Ba3SrGe2O8 (P-3m1), holes by HSE06 + spin-orbit coupling (remark: The holes are so heavy that they may hop rather than move in bands, which the calculation assumes) => Seebeck coefficient at 600 K and a carrier concentration of 1e+18 cm⁻³ 840 μV/K, Seebeck coefficient at 600 K and a carrier concentration of 1e+19 cm⁻³ 642 μV/K, Seebeck coefficient at 600 K and a carrier concentration of 1e+20 cm⁻³ 444 μV/K, Seebeck coefficient at 600 K and a carrier concentration of 1e+21 cm⁻³ 251 μV/K
Cu2HgSnTe4 (I-42m), Sn 3d core level, reference: white tin, in space group 141 by DFT (r2SCAN) => binding energy E<sub>B</sub> (E<sub>F</sub> = 0) 486.09 eV, ΔBE 1.19 eV, core-level shift in the initial-state approximation 0.79 eV, final-state part of the XPS binding energy shift 0.40 eV
triclinic Ag<sub>2</sub>Mo<sub>2</sub>O<sub>7</sub> by DFT (r2SCAN) => E<sub>f</sub> -1.6 eV atom⁻¹
RbSbB<sub>2</sub>O<sub>6</sub> (Cc) by DFT (r2SCAN) (remark: signs depend on the cell's orientation) => piezoelectric polarisation per unit strain, e<sub>11</sub> -0.01 C/m², piezoelectric polarisation per unit strain, e<sub>12</sub> -0.20 C/m², piezoelectric polarisation per unit strain, e<sub>13</sub> -0.03 C/m², piezoelectric polarisation per unit strain, e<sub>15</sub> -0.04 C/m², piezoelectric polarisation per unit strain, e<sub>24</sub> -0.15 C/m², piezoelectric polarisation per unit strain, e<sub>26</sub> -0.15 C/m²
gehlenite (Ca<sub>2</sub>Al<sub>2</sub>SiO<sub>7</sub>) by DFT (r2SCAN) (remark: without LO-TO splitting) => highest Γ-point phonon frequency 1011 cm-1
Ba<sub>4</sub>Se<sub>3</sub>S (Pmmm) by r2SCAN+rVV10 and r2SCAN => hole Fröhlich parameter α<sub>h</sub> 2.81, hole polaron binding energy 70 meV, m<sub>pol</sub> (holes) 1.4 m_e, effective LO phonon energy ħω_LO 24 meV
AgBi<sub>2</sub>F<sub>8</sub> (C2/m) by DFT (r2SCAN) (remark: has imaginary modes) => lowest phonon frequency ω<sub>min</sub> (imaginary shown as negative) -50 cm-1, maximum phonon frequency 438 cm-1, ω<sub>LO</sub>,max at Γ 438 cm-1
TiRh4Zn2Al (P4/mmm) by DFT (r2SCAN) => Drude plasma frequency 4.0 eV, rms Fermi velocity √⟨v_F²⟩ 0.63 ×10⁶ m/s, D(E<sub>F</sub>) including both spins 0.21 per eV per atom, EPC constant λ 0.10, electron-phonon coupling parameter for transport 0.10, phonon energy ħω where cumulative λ<sub>tr</sub>(ω) reaches λ<sub>tr</sub>/2 20 meV
KLiN<sub>2</sub>H<sub>4</sub>S<sub>2</sub>O<sub>6</sub> (P2<sub>1</sub>) by DFT (r2SCAN) => α<sub>e</sub> 3.51, conduction-band polaron binding energy 163 meV, electron-polaron mass m<sub>pol</sub> 1.2 m_e, hole Fröhlich parameter α<sub>h</sub> 14.1, effective LO phonon energy ħω_LO 44 meV
wurtz-stannite AgCd<sub>2</sub>GaS<sub>4</sub>, p-type carriers by r2SCAN + spin-orbit coupling => Seebeck coefficient at 300 K and a carrier concentration of 1e+18 cm⁻³ 540 μV/K, Seebeck coefficient at 300 K and a carrier concentration of 1e+19 cm⁻³ 344 μV/K, Seebeck coefficient at 300 K and a carrier concentration of 1e+20 cm⁻³ 171 μV/K, Seebeck coefficient at 300 K and a carrier concentration of 1e+21 cm⁻³ 71 μV/K
Sr<sub>2</sub>Mg<sub>2</sub>As<sub>3</sub> (C2/m) by r2SCAN + spin-orbit coupling (remark: The undoped crystal's own electrons and holes change the coefficient by 10 μV/K or more up to 10¹⁸ per cm³ at 600 K and up to 10¹⁹ at 900 K, and the second set's often at heavier doping and lower temperature too. Those values hang on the gap, and on giving electrons and holes the same relaxation time. r2SCAN usually makes a gap too narrow. HSE06 gives these bands a gap of 1.00 eV) => thermopower S (undoped, T = 600 K) 35 μV/K, thermopower S (undoped, T = 900 K) 73 μV/K
Ca<sub>2</sub>Pt<sub>3</sub>O<sub>8</sub> (C2/m), temperature: 600 K by DFT (r2SCAN) => frequency ω at which the normalized cumulative κ<sub>L</sub> reaches 50% 63 cm-1, frequency ω at which the normalized cumulative κ<sub>L</sub> reaches 90% 162 cm-1
Sn(NH<sub>2</sub>)<sub>2</sub>F<sub>2</sub> (C2/m), p-type carriers by r2SCAN + spin-orbit coupling => Seebeck coefficient at 300 K and a carrier concentration of 1e+18 cm⁻³ 696 μV/K, Seebeck coefficient at 300 K and a carrier concentration of 1e+19 cm⁻³ 497 μV/K, Seebeck coefficient at 300 K and a carrier concentration of 1e+20 cm⁻³ 301 μV/K, Seebeck coefficient at 300 K and a carrier concentration of 1e+21 cm⁻³ 114 μV/K
Ba<sub>3</sub>Sr<sub>9</sub>Al<sub>4</sub>O<sub>16</sub>F<sub>4</sub> (P422) by DFT (r2SCAN) => Δa/a (%) per 1% ΔV/V 0.37, % change in c per 1% change in cell volume 0.25
PdSO<sub>4</sub> (P4<sub>2</sub>/m), temperature: 600 K by DFT (r2SCAN) => lattice thermal conductivity 6.2 W/m-K, phonon thermal conductivity of the isotopically pure crystal 6.3 W/m-K, polycrystalline lattice thermal conductivity (100 nm grain size) 4.8 W/m-K, lattice thermal diffusivity 2.4 mm²/s, C<sub>V</sub> 2.59 MJ/(m³ K), anharmonic phonon line width in % of frequency (heat-capacity-weighted average) 2.5
Bi2In4S9 (P-3c1), at 300 K by DFT (r2SCAN) => 100 × F<sub>cubic</sub>/F<sub>harmonic</sub> at classical thermal displacements 20, Γ<sub>4ph</sub> as a percentage of Γ<sub>total</sub> for heat-carrying phonons 8, Wigner coherence term as a percentage of total κ<sub>L</sub> 22
MgHgTe<sub>2</sub> (Pmn2<sub>1</sub>), conduction electrons by HSE06 + spin-orbit coupling => largest ratio of power factor to scattering time at 300 K 1.3 ×10¹⁰ W/(m K² s), largest ratio of power factor to scattering time at 600 K 3.5 ×10¹⁰ W/(m K² s), largest ratio of power factor to scattering time at 900 K 6.2 ×10¹⁰ W/(m K² s)
Mn(BF<sub>4</sub>)<sub>2</sub> (Pnma) by r2SCAN+U (remark: has imaginary modes; without LO-TO splitting) => highest Γ-point phonon frequency 1239 cm-1
In4GeS3 (I4/mmm), holes by r2SCAN + spin-orbit coupling (remark: The undoped crystal's own electrons and holes change the coefficient by 10 μV/K or more up to 10²¹ per cm³ at 300 K, up to 10²¹ at 600 K and up to 10²¹ at 900 K, and the second set's often at heavier doping and lower temperature too. Those values, of which some even have their sign reversed, hang on the overlap, and on giving electrons and holes the same relaxation time. r2SCAN can close a real gap. HSE06 gives these bands no gap) => Seebeck coefficient at 300 K and a carrier concentration of 1e+18 cm⁻³ -3 μV/K, Seebeck coefficient at 300 K and a carrier concentration of 1e+19 cm⁻³ -3 μV/K, Seebeck coefficient at 300 K and a carrier concentration of 1e+20 cm⁻³ -3 μV/K, Seebeck coefficient at 300 K and a carrier concentration of 1e+21 cm⁻³ -4 μV/K
BiSbTe (Pnma), conduction electrons by HSE06 + spin-orbit coupling => Seebeck coefficient at 600 K and a carrier concentration of 1e+18 cm⁻³ -21 μV/K, Seebeck coefficient at 600 K and a carrier concentration of 1e+19 cm⁻³ -28 μV/K, Seebeck coefficient at 600 K and a carrier concentration of 1e+20 cm⁻³ -88 μV/K, Seebeck coefficient at 600 K and a carrier concentration of 1e+21 cm⁻³ -63 μV/K
Mg<sub>2</sub>SnSiP<sub>4</sub> (I-4) by DFT (r2SCAN) => largest component of the Pockels tensor 3.30 pm/V, maximum electro-optic figure of merit n³r 74.1 pm/V, maximum n³r/ε with ε along the applied field 7.08 pm/V
BiSeBr (Pnma) by r2SCAN+rVV10 => dω/dP of the highest-frequency phonon 0.9 cm-1/GPa, mode Grüneisen parameter γ of the highest optical phonon 0.10, lowest Grüneisen parameter among modes from 50 cm-1 upward -0.2, bulk modulus (K) 21 GPa
karrooite (MgTi<sub>2</sub>O<sub>5</sub>), p-type carriers by r2SCAN + spin-orbit coupling => Seebeck coefficient at 900 K and a carrier concentration of 1e+18 cm⁻³ 869 μV/K, Seebeck coefficient at 900 K and a carrier concentration of 1e+19 cm⁻³ 671 μV/K, Seebeck coefficient at 900 K and a carrier concentration of 1e+20 cm⁻³ 473 μV/K, Seebeck coefficient at 900 K and a carrier concentration of 1e+21 cm⁻³ 276 μV/K
ZrPN3 (C2/c, #15) by DFT (r2SCAN) (remark: without LO-TO splitting) => highest Γ-point phonon frequency 1093 cm-1
Dy<sub>2</sub>Co(SO<sub>4</sub>)<sub>2</sub>(TeO<sub>3</sub>)<sub>2</sub> (P-1) by r2SCAN+U (remark: without LO-TO splitting) => highest Γ-point phonon frequency 1162 cm-1
TmBi<sub>2</sub>O<sub>4</sub>Cl (P4/mmm) by DFT (r2SCAN) => effective LO phonon energy ħω_LO 48 meV
BaAu<sub>2</sub>Te<sub>2</sub> (I4<sub>1</sub>/amd), p-type carriers by HSE06 + spin-orbit coupling => Seebeck coefficient at 300 K and a carrier concentration of 1e+18 cm⁻³ 488 μV/K, Seebeck coefficient at 300 K and a carrier concentration of 1e+19 cm⁻³ 293 μV/K, Seebeck coefficient at 300 K and a carrier concentration of 1e+20 cm⁻³ 126 μV/K, Seebeck coefficient at 300 K and a carrier concentration of 1e+21 cm⁻³ 33 μV/K
Li<sub>2</sub>PtH<sub>6</sub> (Fm-3m) by DFT (r2SCAN) => distance to the convex hull 0.0 meV per atom, E<sub>coh</sub> 2.96 eV atom⁻¹, density ρ 4.77 g/cm³, formation energy per atom including spin-orbit coupling -0.426 eV atom⁻¹
Cs2Pd3S4 (Fmmm), at 600 K by r2SCAN+rVV10 => a-axis lattice thermal conductivity of a single 100 nm grain 1.9 W/m-K, lattice contribution to the thermal conductivity along b within one grain of size 100 nm 1.8 W/m-K, lattice contribution to the thermal conductivity along c within one grain of size 100 nm 0.29 W/m-K
Li<sub>6</sub>BeZrF<sub>12</sub> (I4<sub>1</sub>/amd) by DFT (r2SCAN) (remark: has imaginary modes) => lowest phonon frequency ω<sub>min</sub> (imaginary shown as negative) -88 cm-1, maximum phonon frequency 848 cm-1
BiRhF<sub>6</sub> (R-3) by DFT (r2SCAN) => max. polar LO freq. 581 cm-1
AlB2-type VB<sub>2</sub> (P6/mmm), temperature: 300 K by DFT (r2SCAN) (remark: metallic, and in good metals electrons carry most of the heat; the lattice part leaves out scattering by electrons, so may be too high) => electronic contribution to the thermal conductivity at 300 K (Wiedemann–Franz law) 91 W/m-K, lattice thermal conductivity 100 W/m-K, phonon thermal conductivity of the isotopically pure crystal 110 W/m-K, polycrystalline lattice thermal conductivity (100 nm grain size) 33 W/m-K, lattice thermal diffusivity 32 mm²/s, C<sub>V</sub> 3.19 MJ/(m³ K), anharmonic phonon line width in % of frequency (heat-capacity-weighted average) 0.39 [measured: thermal conductivity = 42 W/(m K) (ceramic, 300 K)]